Calculated properties

Within PBEsol on r²SCAN geometries, V on Ti's site at the I2 stacking fault on (0001) in Ti [P63/mmc] (remark: not checked against measurements; this method finds another magnetic state) is found to have a segregation energy (on the site nearest the fault plane, negative if bound) of -0.089 eV.
The solute element In at the (111)-oriented free surface of Al [Fm-3m, #225] (surface: vicinal (332) (unreconstructed), step: B (close-packed, triangular microfacet), terrace width: 13.1 Å, line density: 1 In/8.5 Å of step, site: substitutional In_Al in the step edge) was studied in DFT-PBEsol (remark: converged only to about 0.04 eV), where its change in the work function from the clean surface's equals -0.08 eV.
Within RPBE on rescaled r²SCAN geometries, a free-standing 0.44 nm thick (100) film of OsSi [Pm-3m] (3 atomic layers, both faces Si-terminated, 300 K, current along [011]) (remark: not checked against measurements) is found to have a ballistic conductance per width (Fermi level shifted by -0.2 eV) of 6.14 G₀/nm, a ballistic conductance per width (Fermi level shifted by -0.1 eV) of 4.99 G₀/nm, a ballistic conductance per width (Fermi level shifted by +0.1 eV) of 4.90 G₀/nm and a ballistic conductance per width (Fermi level shifted by +0.2 eV) of 4.58 G₀/nm.
Within TASK, C_O + H near the interface of amorphous HfO2 on amorphous InGaZnO4 (0.9 Å from interface 1 on the amorphous InGaZnO4 side) (remark: one site in one model; the glass itself may hold the carrier; includes a wider rearrangement of the stack; an unsure charge correction; the same calculation in HSE06 missed its lab check) is found to have a transition level above valence band of amorphous InGaZnO4 (+5/+3) of 2.06 eV.
Within DFT (r2SCAN), a Zn atom (bonded to 4 O; to 5 O without the defect; 3.05 Å from the defect) at an O vacancy (charge +2; the missing O was bonded to 1 In, 2 Ga and 1 Zn; nearest metals Ga at 2.1 Å, Ga at 2.3 Å, In at 2.7 Å, Ga at 3.0 Å and Zn at 3.0 Å) in amorphous In-Ga-Zn oxide (In:Ga:Zn = 2:1:1) (remark: such values missed their lab check; a learned potential made the glass; includes a lasting rearrangement of the glass) is found to have a quadrupole coupling C_Q of ⁶⁷Zn of 28.5 MHz and a field-gradient asymmetry η of 0.42.
The etch step O2(g) → 2 O (each on 1 Ta) (O2 breaking its O-O bond) on bare cubic TaN(100), distorted (surface area of 1.54 nm² per cell) was studied in r²SCAN+rVV10 (remark: not checked against measurements; no saddle was found; the barrier from the intact adsorbed state is unknown; the ideal slab's distortion is peculiar to this cell), where its activation barrier (from the start of the path) equals 0.00 eV.
Within ωB97M-V/SMD//B3LYP-D4, the aqueous cleavage of the Ta-O bond of TaO(OH)2-OTaO(OH)2 (a cluster model of Ta2O5) by F⁻ (4 further explicit waters, etchant at 1 mol/L, a path on which the metal first binds the new group) (remark: this method missed its lab check; includes the metal's uptake of water; the metal may hold too few waters; forms with a further bridge, which can be much lower, were left out) is found to have an electronic energy of the reactant complex relative to the separated reactants of -171.4 kJ/mol, an electronic energy of the first transition state relative to the separated reactants (Ta-F forms) of -152.3 kJ/mol, an electronic energy of the first intermediate relative to the separated reactants (with the bond whole and a new group other than water on the metal) of -210.2 kJ/mol, an electronic energy of the second transition state relative to the separated reactants (2 H transfers) of -144.9 kJ/mol, an electronic energy of the second intermediate relative to the separated reactants (with the bond whole and a new group other than water on the metal) of -195.5 kJ/mol and an electronic energy of the third transition state relative to the separated reactants (Ta-O breaks) of -148.7 kJ/mol.
Within RPBE//rev-vdW-DF2, CH3NC(CH3)O* → CH3CNCH3* + O* on Cu(111) (remark: not checked against measurements) is found to have a reaction energy (each species adsorbed separately) of 1.57 eV.
Within rev-vdW-DF2 on r²SCAN+rVV10 geometries, one Nb atom on free-standing monolayer 1H-WSe2 with a vacancy of one W and all its six Se neighbours (remark: the same calculation in r2SCAN+rVV10 missed its lab check; includes a lasting relaxation of the sheet; the empty opening is metastable) is found to have a binding energy (at its deepest site, against the free atom, positive if bound) of 8.72 eV and an energy relative to an adatom on the pristine sheet (at its deepest site) of -6.73 eV.
Zr-doped InGaZnO4 (R3m, 4% of Zn sites, 4.9×10²⁰ cm⁻³) (crystal with separate Ga and Zn layers, neutral dopants in a periodic supercell, undoped r2SCAN lattice parameters, without SOC) was studied in LAK on r²SCAN geometries (remark: not checked against measurements), where its shift of the valence band edge on doping (aligned at the host's cores) equals -0.029 eV, its spectral weight kept by the valence band edge equals 84 %, its share of the valence band edge on Zr equals 0.1 %, its shift of the conduction band edge on doping (aligned at the host's cores) equals -0.016 eV, its spectral weight kept by the conduction band edge equals 99 % and its share of the conduction band edge on Zr equals 0.3 %.
thermal ALD of NiAl on Al-terminated NiAl(100) from Ni(CO)4, then AlH3(N(CH3)3) (doses: 10 Pa for 2 s then 100 Pa for 10 s, with 5 s purges) was studied in a mean-field microkinetic model on r²SCAN+rVV10//rev-vdW-DF2 (worse than guessing on published processes) (remark: this model missed its lab check; growth from the precursor alone may be false; the model has no sink for the precursor's carbon, so any that stays limits growth; saturation is unsure, as dense layers rebuild the surface; the cycles deposit an excess of the co-reactant's metal, with solid C favoured; the co-reactant alone keeps depositing its own metal), where its net Al growth per cycle (100 °C) equals 1.4 atoms/nm² and its net Ni growth per cycle (100 °C) equals 0.0053 atoms/nm².
Within r²SCAN on PBEsol geometries, V on Ta's site at the 1/2⟨111⟩ edge dislocation in Ta [Im-3m] (Burgers vector 1/2⟨111⟩, line along ⟨112⟩, glide plane (110), one defect per 8.0 Å of line) (remark: this method missed its lab check) is found to have a binding energy to the dislocation (positive if they attract) of 0.47 eV.
Within HSE06//r²SCAN+rVV10, the removal of one surface atom as SiI4(g) on 4H-SiC(000-1) with each top C singly capped by H, 12.2 H per nm² of which are replaced by I (surface area of 0.98 nm² per cell) (remark: not checked against measurements; a rebuilt layer, which a real surface needn't reach; an upper bound; on the hexagonally stacked one of this polytype's two terraces) is found to have a removal energy (at the easiest site found, with any ligands taken from the surface) of -0.49 eV.
A Zn atom (bonded to 4 O; 3.25 Å from the defect) at interstitial H (charge +1; as a hydroxyl; nearest metals Ga at 2.5 Å, Zn at 2.6 Å, Ga at 3.2 Å, Zn at 3.3 Å and Ga at 3.3 Å) in amorphous Ga-Zn-O with Ga:Zn = 2:1 was studied in HSE06 on r²SCAN geometries (remark: such values missed their lab check; a learned potential made the glass; includes a lasting rearrangement of the glass; the sign means little, as η is near 1), where its quadrupole coupling C_Q of ⁶⁷Zn equals 13.1 MHz.
F-substituted In2O3 (Ia-3, 1.04% of O atoms replaced, dopant density 4.8×10²⁰ cm⁻³) (periodic neutral impurities, r2SCAN lattice of the undoped host, spin-orbit coupling neglected) was studied in LAK on r²SCAN geometries (remark: not checked against measurements), where its shift on doping of the lowest level into which the valence band edge splits equals -0.138 eV, its spectral weight of the lowest level into which the valence band edge splits equals 8 %, its shift on doping of the second-lowest level into which the valence band edge splits equals -0.004 eV and its spectral weight of the second-lowest level into which the valence band edge splits equals 90 %.
Within rev-vdW-DF2//r²SCAN+rVV10, the etch step *Zn + *OH + HBr(g) → *Zn-Br + H2O(g) (HBr turning OH into H2O; once the site has reacted with 1 HBr) on bare wurtzite ZnO(10-10) (1.34 nm² cell) (remark: not checked against measurements) is found to have a reaction energy (from the separated reactants to the separated products) of -0.35 eV.
P_Si substitutional defect at the coincidence-site interface of tetragonal-phase WSi2(110) and Ta-terminated WC-structured TaN(0001) (one impurity atom per 0.71 nm², near-coincidence match of 4:9 surface cells, in-plane rotation 0.2°, misfit accommodated by straining TaN 3.1% and 2.3%) was studied in DFT (r2SCAN) (remark: not checked against measurements; an idealized interface, with no sites tried inside the TaN; the host has moments that may be an artifact; the conductor would break within itself first), where its free-surface segregation energy from a substitutional site in bulk WSi2 (negative if bound) (solute on the WSi2 fracture surface) equals -0.64 eV.
Within r²SCAN on HSE06 geometries, a Sn-for-Ga substitution neighboring a Ga vacancy in beta-Ga2O3 [C2/m, #12] (charge 0, spin 1, on the Ga site with 4 O at a mean 1.84 Å and the Ga site with 4 O at a mean 1.84 Å, about C2h symmetry, nucleus: Sn with 6 O at 2.03 to 2.06 Å, part of the defect, 3.68 Å from the atom with the most spin) is found to have a net spin on the atom (in its Voronoi cell) of -0.001 electrons.
the reactant complex of the gas-phase silylation CoCl2 + Si2H6 → Co(SiH3)Cl + SiH3Cl (quartet) was studied in ωB97X-D3(BJ), where its Si-Cl distance (bond that the reaction forms) equals 3.36 Å and its Si-Cl Mayer bond order (bond that the reaction forms) equals 0.04.
Within r²SCAN molecular dynamics, the recoil ejection of H from the surface of Si(111), with one H on each top Si atom, then modified (added HCl: 5.2 per nm²) (kick along the outward normal to the H atom, which has 1 H-Si bond to the surface and lies 2.27 Å below the highest atom, 1.15 nm² cell at 0 K) (remark: this method missed its lab check on differences between elements' cohesive energies) is found to have a threshold recoil energy of 4.13 eV and a ratio of the threshold recoil energy to the frozen-atom removal energy of 1.12.
A N-for-O substitution neighboring a Zr-for-Si substitution in α-quartz SiO2 [P3221, #154] (charge +2, spin 1/2, about C1 symmetry, nucleus: N with 1 O at 1.32 Å, 1 Si at 1.79 Å and 1 Zr at 2.17 Å, part of the defect and with the most spin) was studied in hybrid DFT (HSE06), where its principal ¹⁴N hyperfine value (smallest in size) equals -0.97 MHz, its principal ¹⁴N hyperfine value (middle in size) equals -2.68 MHz, its principal ¹⁴N hyperfine value (largest in size) equals 93.4 MHz and its core-polarization part of the isotropic ¹⁴N hyperfine coupling equals -31.3 MHz.
Within G0W0@ωB97X-D3(BJ)//ωB97X-D3(BJ), gaseous SiMe2I2 (name: diiododimethylsilane) is found to have a binding energy of occupied level 7 (counted from the highest, with levels of like energy grouped) of 12.2 eV, a binding energy of occupied level 8 (counted from the highest, with levels of like energy grouped) of 14.6 eV, a binding energy of occupied level 9 (counted from the highest, with levels of like energy grouped) of 15.1 eV and a binding energy of occupied level 10 (counted from the highest, with levels of like energy grouped) of 16.1 eV.
A surface Ti atom (bonded to H and 7 Si, and to C of the adsorbate; level with the adsorbate-free surface's top heavy atom) beside intact adsorbed SiH3(NiPr2) on clean (001) face of TiSi2 in the C54 structure (θ = 0.64 nm⁻²) was studied in RPBE ΔSCF on r²SCAN+rVV10 geometries (remark: its lab check passed, but had no case like this; the thin slab distorts; the surface is metastable, as it has a lower form; a bond of the surface opens), where its core-level Ti 2p3/2 binding-energy shift (relative to the substrate's own line) equals 0.50 eV.
The recoil ejection of AlF from the surface of fluorinated α-Al2O3(0001), with 15.3 bridging F per nm², then modified (O replaced by 2 F: 4.4 per nm²) (whole AlF group kicked away from the surface along its normal, ligands shared with neighbours included, 5 Al-F and 1 F-Al surface bonds, Al 1.17 Å below the topmost atom, 1.37 nm² slab cell at 0 K) was studied in RPBE on r²SCAN geometries (remark: not checked against measurements), where its frozen-atom removal energy (to take neutral AlF far away with every atom frozen) equals 12.63 eV.
SiH3SiH2 adsorbed on the (10-15) surface of Ru precovered with 2.4 Me-amd per nm² (1.69 nm² cell, Me-amd: N,N'-dimethylacetamidinate) was studied in rev-vdW-DF2 (remark: an adsorbate has partly split; an adsorbed state may be short-lived), where its net Bader charge on the adsorbate equals 0.30 e, its work function change on adsorption equals -0.07 eV and its highest harmonic wavenumber of the adsorbate equals 2053 cm-1.
A primary knock-on aluminum atom in AlSb [F-43m, #216] (individual trajectory, 144-atom cell, T = 0 K, struck atom bound to 4 Sb atoms and given 13.1 eV of kinetic energy, directed about 3° from [111] and 3° from the direction of a bonding partner, Sb atom 2.7 Å forward along the recoil axis at a lateral offset of 0.1 Å) was studied in r²SCAN molecular dynamics, where its potential energy over the perfect crystal's (at 36.08 fs) equals 1.63 eV, its potential energy over the perfect crystal's (at 54.74 fs) equals 3.62 eV, its potential energy over the perfect crystal's (at 82.19 fs) equals 6.73 eV, its potential energy over the perfect crystal's (at 120.87 fs) equals 10.13 eV, its potential energy over the perfect crystal's (at 184.18 fs) equals 9.54 eV and its potential energy over the perfect crystal's (at 271.84 fs) equals 8.80 eV.
a near-interface Si dangling bond with one Ge and two Si back-bonds at SiO2-covered Si0.75Ge0.25(110) strained to Si (0.8 Å into the Si0.75Ge0.25 from interface 2, total charge 0, reaction: Si-H → bare Si + H in a nearby bond) was studied in DFT (r2SCAN) (remark: one path at one site in one model; the products have a lower arrangement; the same calculation in HSE06 missed its lab check), where its reaction energy (final less initial state) equals 2.01 eV.
Within optB88-vdW//rev-vdW-DF2, conversion of surface-bound cyclo[CCHCH2CHCHCHCHCH] to cyclo[CCCH2CHCHCHCHCH] by O adatoms, with OH* as co-product, on Rh(100) (remark: the same calculation in rev-vdW-DF2 missed its lab check) is found to have an activation barrier from the separately adsorbed reactants of 1.13 eV.
Within HSE06 (partly with r²SCAN force constants) + T-matrix and Boltzmann transport, a S-for-As substitution in c-BAs (charge-neutral paramagnetic centers with 1 unpaired electron, N_def = 1×10^20 cm^-3) (remark: the same calculation in r2SCAN missed its lab check; leaves out scattering by the defect's spin or reorientation; from a small supercell, whose images affect the defect strongly; the force constants are rough) is found to have a mean phonon-defect scattering rate from the force-constant change alone (1.5 THz) of 0.30 ns⁻¹, a mean phonon-defect scattering rate from the force-constant change alone (2 THz) of 1.1 ns⁻¹, a mean phonon-defect scattering rate from the force-constant change alone (3 THz) of 8.5 ns⁻¹, a mean phonon-defect scattering rate from the force-constant change alone (4 THz) of 51 ns⁻¹, a mean phonon-defect scattering rate from the force-constant change alone (6 THz) of 37 ns⁻¹ and a mean phonon-defect scattering rate from the force-constant change alone (8 THz) of 40 ns⁻¹.
Within r²SCAN+rVV10, Ga2S2Se quintuple layer of α-In2Se3 type (Se-Ga-S-Ga-S from the top) (fixed-lattice homogeneous reversal starting from fourfold metal below and sixfold above, s the path length over all atoms, polar form whose fourfold metal lies below) (remark: not checked against measurements) is found to have an energy relative to the start at s = 4.28 Å of 29.5 meV per 5-atom cell.
Within r²SCAN on HSE06 geometries, F on O's site in ZrSiO4 [I41/amd] (charge 0, spin 1/2, about Cs symmetry) (remark: this charge is never the stable one) is found to have a net spin on all the F atoms of 0.05 electrons, a net spin on all the O atoms of 0.17 electrons, a net spin on all the Si atoms of 0.01 electrons and a net spin on all the Zr atoms of 0.76 electrons.
Within B2GP-PLYP-D3(BJ)//ωB97X-D3(BJ), the gas-phase dissociative ionization e⁻ + CrO2(NMe2)2 → CrO2(NMe2)⁺ + NMe2 + 2 e⁻ (remark: not checked against measurements; the double hybrid and the other functionals disagree) is found to have a thermochemical threshold energy at 0 K of 14.67 eV.